First-principles data

Crystal & Space group & System & Method & Remark & Result \\
\hline
Hf$_{0.5}$Zr$_{0.5}$O$_2$ (polar orthorhombic Pca2₁) doped with Co on 6.25% of the cation sublattice and charge-balanced by vacancies on 3.12% of O sites & - & zero stress, one Hf$_{15}$Zr$_{15}$Co$_2$O$_{62}$ SQS supercell, coherent switching path through the t-phase & PBEsol & not checked against measurements; the tetragonal structure is distorted & switching barrier 36.9 meV per formula unit; energy of the reversed state relative to the start, with the dopants left in place 4.7 meV per formula unit; spontaneous polarization (half the charge switched along c) 46.9 μC/cm² \\
(di-sec-butylamino)silane adsorbed on hydroxylated α-Al2O3(0001), with 15.3 bridging OH per nm² & - & molecular adsorption, coverage 0.73 nm⁻² & r2SCAN+rVV10 & - & net Bader charge on the adsorbate 0.00 e; vacuum level shift on adsorption 0.32 eV \\
HfO$_2$ (polar orthorhombic Pca2₁) doped with Sr on 3.12% of the cation sublattice and charge-balanced by vacancies on 1.56% of O sites & - & (001) film with ε$_{xx}$ = ε$_{yy}$ = -1% in the film plane, one Hf$_{31}$SrO$_{63}$ SQS supercell, all polar units switched together via the tetragonal phase & r2SCAN & not checked against measurements; the tetragonal structure is distorted & switching barrier 73.8 meV per formula unit; energy of the reversed state relative to the start, with the dopants left in place 32.1 meV per formula unit; spontaneous polarization (half the charge switched along c) 50.6 μC/cm² \\
CuS$_2$ & Pnnm, No. 58 & - & r2SCAN + spin-orbit coupling & not checked against measurements & ballistic conductance per area (across the (001) plane) 0.583 ×10¹⁵ S/m²; ballistic conductance per area (across the (100) plane) 0.710 ×10¹⁵ S/m²; ballistic conductance per area (across the (010) plane) 0.491 ×10¹⁵ S/m²; ballistic conductance per area (across the (110) plane) 0.663 ×10¹⁵ S/m²; ballistic conductance per area (across the (101) plane) 0.614 ×10¹⁵ S/m²; ballistic conductance per area (across the (011) plane) 0.582 ×10¹⁵ S/m² \\
conversion of surface-bound cyclo[CCHCHCHCHCH] to cyclo[CCHCHCCHCH] by O adatoms, with OH* as co-product, on W(110) & - & - & harmonic transition-state theory on optB88-vdW//rev-vdW-DF2 & the same calculation in rev-vdW-DF2 missed its lab check on barriers & log10 of the forward rate constant in s⁻¹ (200 °C, per site at unit coverages) -4.3; log10 of the forward rate constant in s⁻¹ (300 °C, per site at unit coverages) -1.3; log10 of the forward rate constant in s⁻¹ (400 °C, per site at unit coverages) 0.8; log10 of the backward rate constant in s⁻¹ (300 °C, per site at unit coverages) 9.8 \\
gas-phase dissociative ionization e⁻ + BMe(NEt2) → B(NEt2)⁺ + CH3 + 2 e⁻ & - & - & ωB97M-V//ωB97X-D3(BJ) & not checked against measurements & thermochemical threshold energy at 0 K 10.83 eV \\
gas-phase ion-pair formation e⁻ + Ti(CF3)(OMe)3 → Ti(OMe)3⁺ + CF3⁻ + e⁻ & - & - & PBE0-D3(BJ)//ωB97X-D3(BJ) & not checked against measurements & thermochemical threshold energy at 0 K 7.60 eV \\
Si2N2O & Cmc21 & vacancy of O next to a vacancy of Si, charge 0, spin 1, about C1 symmetry, nucleus: Si with 1 O at 1.63 Å and 3 N at 1.69 to 1.74 Å, 1.69 Å from the atom with the most spin, the higher in isotropic coupling's size of 2 such & HSE06 & the ground state is unsure; the isotropic part lacks core polarization & principal ²⁹Si hyperfine value (smallest in size) 13.5 MHz; principal ²⁹Si hyperfine value (middle in size) 16.5 MHz; principal ²⁹Si hyperfine value (largest in size) 16.8 MHz \\
low-density a-InGaZnO$_4$ model with ρ = 4.75 g·cm⁻³ & - & O atom (bonded to 1 In, 1 Ga and 1 Zn at 1.86 to 2.09 Å), melt-quench model no. 5, without defects & LAK on r2SCAN geometries & such values missed their lab check; a learned potential made the glass & quadrupole coupling C_Q of ¹⁷O 5.01 MHz \\
amorphous In-Ga-Zn oxide (In:Ga:Zn = 2:1:1) & - & O atom (bonded to 2 In, 1 Ga and 1 Zn; 2.49 Å from the defect) at interstitial H (charge -1; as a hydroxyl; nearest metals Ga at 2.4 Å, Zn at 2.6 Å, Ga at 2.6 Å, Ga at 2.6 Å and In at 2.9 Å) & r2SCAN & such values missed their lab check; a learned potential made the glass; the structure isn't a minimum in HSE06; metals trap two of the electrons, and in HSE06 such forms are almost never as stable as charge +1; includes a lasting rearrangement of the glass & quadrupole coupling C_Q of ¹⁷O -2.95 MHz; field-gradient asymmetry η 0.08 \\
gaseous Si(NMe2)2(OiPr)⁻ & - & singlet, anion of: bis(dimethylamido)(isopropoxo)silicon & ωB97X-D3(BJ) & - & zero-point energy 7.140 eV \\
cation-deficient wurtzite ZnO with 6.25% of cation sites vacant to compensate Al on 12.5% of cation sites & - & σ = 0, monodomain, single SQS configuration, Zn$_{39}$Al$_6$O$_{48}$ & r2SCAN & the same calculation in r2SCAN+rVV10 missed its lab check & piezoelectric constant d33 12.7 pm/V; piezoelectric constant d31 -6.1 pm/V; piezoelectric constant d15 -11.7 pm/V; piezoelectric constant d33,f of a clamped film (along c) 6.71 pm/V \\
bare Pd(111) surface & - & C atom (in C2H6N; bonded to 3 H and N; one of 2 alike) of the adsorbed product of the step SiMe3(NMe2) → SiMe3* + NMe2*, adsorption density 0.95 nm⁻² & r2SCAN on r2SCAN+rVV10 geometries & the product may have lower forms & Bader charge of C (ground state) 0.35 e; Bader charge of C (with the core hole, counting its charge) -0.75 e; adsorbate's gain of Bader electrons with the core hole (which overstates the charge transfer) 0.60 \\
H-loss channel forming Ru(CO)$_2$⁻ in DEA to gaseous RuH(CO)$_2$ & - & - & PBE0-D3(BJ)//ωB97X-D3(BJ) & not checked against measurements & thermochemical threshold energy at 0 K 1.27 eV \\
alpha-GeTe & R3m & interstitial Cl, in the growth that favours it most, with chemical potentials relative to the elements of -1.42 eV for Cl & r2SCAN+rVV10 with HSE06 band edges & a lower state may be missing; not checked against measurements & formation energy with Fermi level at valence band top (charge +1) 2.25 eV \\
Cu(acac)2* + O* → Cu(CH$_3$C(O)CHC(CH$_2$)O)(acac)* + OH* on Cu(111) & - & acac: acetylacetonate & optB88-vdW//rev-vdW-DF2 & the same calculation in rev-vdW-DF2 missed its lab check; the barrier may be too low, as DFT didn't follow the whole path; a lower minimum lies just before the saddle & activation barrier from the separately adsorbed reactants 0.46 eV \\
cyclo[C(CH$_3$)CH$_2$CH$_2$CH$_2$CH]/PtSi(011), Si-terminated (axes b < a < c) & - & - & optB88-vdW//rev-vdW-DF2 & the same calculation in rev-vdW-DF2 missed its lab check & adsorption energy (negative if bound) -1.81 eV; formation energy (against CH4(g) and H2(g)) 3.43 eV \\
a-C:H (36% H) containing one added K atom & - & charge state 0, averaged over cells & DD-PBE0 on r2SCAN geometries & not checked against measurements; the glass is a bond-switching model; charge or spin leaves the guest in some cells & barrier to migrate 10 Å from its lowest site 1.48 eV \\
polar orthorhombic (Pca21) ZrO2 with Sr on 3.12% of the cation sites and compensating vacancies on 1.56% of the O sites & - & (111) film at +3% biaxial strain, one quasi-random Zr31SrO63 cell, lowest unconstrained path found for polarization reversal in 32 formula units & r2SCAN & not checked against measurements & switching barrier 9.8 meV per formula unit \\
the gas-phase protolysis MoOCl4 + H2O2 → MoO(OOH)Cl3 + HCl & - & - & ωB97X-D3(BJ) & - & reaction entropy at 298 K and 1 bar -22.1 J/(mol K); zero-point contribution to the reaction enthalpy -6.2 kJ/mol \\
a-In–Ga–Zn–O with cation ratio In:Ga:Zn = 1:1:4 & - & O atom (neighbours Zn at 1.94 Å (which has 4 O), Zn at 1.95 Å (4 O), Zn at 2.01 Å (4 O), Zn at 2.02 Å (3 O); 2.6 Å from the defect) at an O vacancy (charge 0; the missing O was bonded to 1 In and 3 Zn; nearest metals Zn at 1.5 Å, Zn at 1.7 Å, In at 1.9 Å, Zn at 2.5 Å and Zn at 3.6 Å) & r2SCAN & not checked against measurements; a learned potential made the glass; with the core hole its sign may differ & initial-state O 1s binding-energy shift (relative to its element's mean in the defect-free film) -0.04 eV; initial-state O 1s binding-energy shift (relative to the same atom without the defect) 0.38 eV \\
wurtzite ZnO alloyed with Mg at 25% of cation sites, with Mg filling contiguous (0001) planes in turn & - & relaxed lattice, Zn$_{36}$Mg$_{12}$O$_{48}$ simulation cell & r2SCAN & not checked against measurements & electromechanical coupling kt² 11.1 % \\
fluorinated w-ZnO(10$\bar{1}$0) (11.9 F/nm²) & - & reaction Zn(CH3)* + F* → Zn vacancy + ZnF(CH3)(g) at a top Zn atom (originally bonded to 4 F and 1 O), 1.34 nm² supercell & RPBE//r2SCAN+rVV10 & not checked against measurements; the surface is metastable, as it has a lower form & desorption energy of the etch product 0.72 eV \\
3-layer stack of BN in Ab Bc Ca stacking & - & bottom-up stacking notation, uppercase anions, clamped-ion calculation with symmetric dual-gate doping and 300 K carriers & rev-vdW-DF2 & not checked against measurements & share of the carriers on layer 1 from the bottom with 0.3×10¹³ holes per cm² 0.90; share of the carriers on layer 2 from the bottom with 0.3×10¹³ holes per cm² 0.09; share of the carriers on layer 3 from the bottom with 0.3×10¹³ holes per cm² 0.01 \\
gas-phase dissociative ionization e⁻ + AlMe(NH3) → AlMe + NH3⁺ + 2 e⁻ & - & - & ωB97M-V//ωB97X-D3(BJ) & not checked against measurements & thermochemical threshold energy at 0 K 10.51 eV \\
a-In–Ga–Zn–O with cation ratio In:Ga:Zn = 1:2:1 & - & O atom (neighbours Ga at 1.85 Å (which has 4 O), Zn at 1.94 Å (5 O), In at 2.10 Å (6 O); H at 2.10 Å; 2.1 Å from the defect) at interstitial H (charge 0; as unbonded H; nearest metals Zn at 2.3 Å, Ga at 2.5 Å, Zn at 2.7 Å, Ga at 2.7 Å and In at 2.7 Å) & r2SCAN & a learned potential made the glass; this form is never the stable one in HSE06 & net s spin on the atom (in its PAW sphere) 0.008 electrons; net p spin on the atom (in its PAW sphere) 0.091 electrons \\
InGaZnO$_4$ (space group R3m) doped with 1.4×10²¹ cm⁻³ Ce on 11.1% of the Ga sites & - & periodically doped crystal, Ga and Zn segregated by layer, neutral dopants, cell held at the pristine r2SCAN size and shape, no spin-orbit interaction & HSE06 on r2SCAN geometries & not checked against measurements & band velocity relative to the undoped band's (corrected for the array's band folding, conduction band, at the level that one electron per dopant would reach) 0.99; spectral weight kept by the unfolded band (conduction band, at the level that one electron per dopant would reach) 89 %; share of the band on Ce (conduction band, at the level that one electron per dopant would reach) 3.5 %; share of the band on the replaced atom before doping (conduction band, at the level that one electron per dopant would reach) 1.8 % \\
4-monolayer-thick WS$_2$ film stacked AbA/BcB/AbA/BcB from bottom to top & - & atomic planes listed from the bottom, A/B/C for anions and a/b/c for cations & r2SCAN+rVV10 & not checked against measurements & valence band maximum relative to the vacuum above (at Γ) -5.371 eV; share of the valence band maximum on layer 1 from the bottom 11 %; share of the valence band maximum on layer 2 from the bottom 43 %; share of the valence band maximum on layer 3 from the bottom 37 %; share of the valence band maximum on layer 4 from the bottom 10 %; conduction band minimum relative to the vacuum above (at 0.53 of the way from Γ to K) -4.063 eV \\
the gas-phase reaction TaF4(OiPr) → TaF4(OH) + propene & - & - & PBE0-D3(BJ) & not checked against measurements & reaction enthalpy at 298 K 89.2 kJ/mol; reaction entropy at 298 K and 1 bar 162 J/(mol K) \\
W segregated to the coincidence interface between Ru(0001) and TiN(001) & - & one solute per 1.01 nm² of interface, lattice-matched at 16:11 surface cells with a 4.3° twist, mismatch strain of 3.1% and -0.2% taken up by TiN & PBEsol & the same calculation in r2SCAN missed its lab check; an idealized interface, with no sites tried inside the TiN & Rice-Wang change in the work of separation per solute atom (negative if embrittling) (solute on the Ru fracture surface) -0.04 eV \\
methylated amorphous SiO2 (a model of SiOCH), with 2.8 Si-CH3 and 1.4 OH per nm² & - & (ethylcyclopentadienyl)(pyrrolyl)ruthenium adsorbed on a full inhibitor layer of (dimethylamino)trimethylsilane (bound by SiMe3(NMe2) + H* → SiC3H9* + C2H7N; 0.7 per nm²), 1.45 nm² cell, gas at 10 Pa & transition-state theory on optB88-vdW//r2SCAN+rVV10 & not checked against measurements; one patch of a glass that a learned potential made; the slab may have a lower form; with estimated vibrations & log10 of the equilibrium fractional coverage by the intact molecule, ignoring reactions (250 °C) -6.1 \\
sphalerite-structure GaN:(Ca,Hf) with 12.5 at.% Ca and 12.5 at.% Hf relative to all cations & - & stress-free, Ga$_{36}$Ca$_6$Hf$_6$N$_{48}$ SQS supercell, one configuration & r2SCAN+rVV10 & - & volume per cation site 24.90 Å³ \\